{"formula": "gaseous PdCpF", "case": "name: (cyclopentadienyl)fluoropalladium", "xc": "G0W0@ωB97X-D3(BJ)//ωB97X-D3(BJ)", "remark": "not checked against measurements; a ground state's spin is unsure", "binding energy of occupied level 7 (counted from the highest, with levels of like energy grouped) [eV]": 11.0, "binding energy of occupied level 8 (counted from the highest, with levels of like energy grouped) [eV]": 11.5, "binding energy of occupied level 9 (counted from the highest, with levels of like energy grouped) [eV]": 11.8, "binding energy of occupied level 10 (counted from the highest, with levels of like energy grouped) [eV]": 12.7, "binding energy of occupied level 11 (counted from the highest, with levels of like energy grouped) [eV]": 12.7, "binding energy of occupied level 12 (counted from the highest, with levels of like energy grouped) [eV]": 13.0}
{"formula": "reaction Ti(C6H6)2* → Ti(C6H6)* + C6H6* on Si-terminated C54-TiSi2(111) precovered with 1.7 C6H6 per nm²", "case": "lateral cell area: 1.82 nm²", "xc": "optB88-vdW//rev-vdW-DF2", "remark": "the same calculation in rev-vdW-DF2 missed its lab check on clean surfaces' barriers; the path may rise further; only an estimate, as no saddle converged", "activation barrier from the adsorbed reactant [eV]": 0.86}
{"formula": "clean MgO(100)", "case": "one impact of a neutral 15 eV Ar atom, normal incidence, on a line 1.09 Å from O and 1.11 Å from Mg, both at the top, slab at 0 K, depth measured down from the highest host atom, negative above it", "xc": "r2SCAN molecular dynamics", "remark": "one trajectory, not a mean", "depth of the projectile (at 1.3 fs) [Å]": -3.89, "depth of the projectile (at 8.9 fs) [Å]": -3.24, "depth of the projectile (at 16.6 fs) [Å]": -2.59, "depth of the projectile (at 24.3 fs) [Å]": -1.94, "depth of the projectile (at 33.2 fs) [Å]": -1.31, "depth of the projectile (at 35.5 fs) [Å]": -1.19}
{"formula": "Ge(111) surface with each topmost Ge atom bonded to one H atom", "case": "etch step (*Ge)GeH2Cl + HF(g) → *GeH + GeH2ClF(g) (HF breaking the last Ge-Ge back bond), 1.25 nm² slab model", "xc": "transition-state theory on HSE06-D3(BJ)//r2SCAN+rVV10", "remark": "r2SCAN+rVV10 missed its lab check on barriers", "log10 of the rate of crossing the barrier in s⁻¹ (from the gas at 1 Torr, per free site, 25 °C)": -26.4, "log10 of the rate of crossing the barrier in s⁻¹ (from the gas at 1 Torr, per free site, 250 °C)": -13.8, "log10 of the rate of crossing the barrier in s⁻¹ (from the gas at 1 Torr, per free site, 600 °C)": -7.1, "log10 of the rate constant of crossing the barrier in s⁻¹ (from the adsorbed state, 25 °C)": -21.4, "log10 of the rate constant of crossing the barrier in s⁻¹ (from the adsorbed state, 250 °C)": -7.1, "log10 of the rate constant of crossing the barrier in s⁻¹ (from the adsorbed state, 600 °C)": 0.5}
{"formula": "(101)-oriented alpha-cristobalite SiO2 with 4.9 Q3 Si-OH surface sites per nm²", "case": "band of the Si-O stretch of OH bonded to Hf and Si (one mode per cell) at the reacting site before the step O-HfCl3* + H2Se → O-HfCl2(SeH)* + HCl (earlier: HfCl4 binds at O-H and loses Cl as HCl), A_cell = 1.6 nm²", "xc": "HSE06-D3(BJ)", "remark": "not checked against measurements; less sure, as it couples to atoms that were held", "infrared intensity (per cell, field normal to the surface) [km/mol]": 50}
{"formula": "RuSi", "sg": "Pm-3m, #221", "case": "one-dimensional strain normal to (111), laterally clamped", "xc": "r²SCAN", "remark": "past the first instability in r2SCAN", "strain energy (at 9% tensile strain) [meV/atom]": 92.3, "strain energy (at 12% tensile strain) [meV/atom]": 151.3, "strain energy (at 15% tensile strain) [meV/atom]": 218.0, "strain energy (at 18% tensile strain) [meV/atom]": 289.7, "strain energy (at 21% tensile strain) [meV/atom]": 364.4, "strain energy (at 24% tensile strain) [meV/atom]": 440.7}
{"formula": "MoC", "sg": "P-6m2, #187", "case": "substitutional rhodium impurity at the carbon site, element-rich limits at μi = μi(pure element) or where a vacancy formation energy reaches zero, other compounds neglected", "xc": "r²SCAN", "remark": "not checked against measurements", "solution energy (Mo-rich, Rh from bulk Rh) [eV]": 5.95, "solution energy (C-rich, Rh from bulk Rh) [eV]": 6.38}
{"formula": "gaseous BMe2(OPh)⁺", "case": "doublet, cation of: dimethyl(phenoxy)borane", "xc": "ωB97X-D3(BJ)", "Hirshfeld charge on the B atom [e]": 0.29, "Hirshfeld charge on each methyl ligand [e]": 0.03, "Hirshfeld charge on the phenoxo ligand [e]": 0.67, "Hirshfeld spin population on the B atom": 0.01, "Hirshfeld spin population on each methyl ligand": 0.01, "Hirshfeld spin population on the phenoxo ligand": 0.97}